DFT results

Q: What does DFT-r2SCAN give for Er2Ni2In (space group Cmmm) (remark: 4f moments left out)?
A: The net magnetization is 0.00 μB/atom.